PBEsol+DMFT gives a sheet of monoclinic SnNbHf$_2$S$_8$ (P2/m, monoclinic) (1 monolayer) a largest lasting moment of a d shell in the paramagnet of 0.250 μB, a largest instantaneous moment of a d shell of 1.671 μB and a mass enhancement of the quasiparticles of 1.131.
PBEsol+DMFT gives Ni replacing Ti ($\mathrm{Ni_{Ti}}$) in cubic Co$_7$Ti$_4$Ge$_6$ (Im$\bar{3}$m, cubic) (25% Ni-doped) a largest lasting moment of a d shell in the paramagnet of 0.136 μB and a largest instantaneous moment of a d shell of 1.601 μB.
PBEsol+DMFT predicts that a neutral Mo vacancy ($\mathrm{V_{Mo}}$) in trigonal CrMoWC$_3$ (P3m1, trigonal) (supercell size: 24 atoms) has a largest lasting moment of a d shell in the paramagnet of 0.056 μB and a largest instantaneous moment of a d shell of 1.865 μB.
PBEsol+DMFT predicts that Sc replacing W ($\mathrm{Sc_{W}}$) (next to 1 S) in monoclinic W$_3$NbS$_4$Te$_4$ (Pm, monoclinic) (substitution level 1/6) has a largest lasting moment of a d shell in the paramagnet of 0.149 μB and a largest instantaneous moment of a d shell of 1.696 μB.
PBEsol+DMFT predicts that monoclinic V$_5$MnB$_8$ (C2, monoclinic) has a largest lasting moment of a d shell in the paramagnet of 0.975 μB, a largest instantaneous moment of a d shell of 2.141 μB and a mass enhancement of the quasiparticles of 1.533.
PBEsol+DMFT predicts that cubic IrFeV$_6$ (Pm$\bar{3}$, cubic) has a largest lasting moment of a d shell in the paramagnet of 0.242 μB and a largest instantaneous moment of a d shell of 1.861 μB.
PBEsol+DMFT predicts that Zn2Mo3O8 (P63mc) (remark: doubtful: this method may have relaxed the cell to another structure than the given one) has a largest lasting moment of a d shell in the paramagnet of 0.028 μB and a largest instantaneous moment of a d shell of 1.582 μB.
PBEsol+DMFT gives Zr replacing Y ($\mathrm{Zr_{Y}}$) in orthorhombic In$_5$FeY (Pmmm, orthorhombic) (substitution level 1/4) a largest lasting moment of a d shell in the paramagnet of 0.991 μB and a largest instantaneous moment of a d shell of 1.967 μB.